| compound | symmetry | system | theory | V/N [Å^3/atom] |
|---|---|---|---|---|
| Ge2SiN4 | Cc | -1.2% biaxial strain in the (001) plane | PET-OMAD-S+D3(BJ) (machine-learned potential) | 10.4 |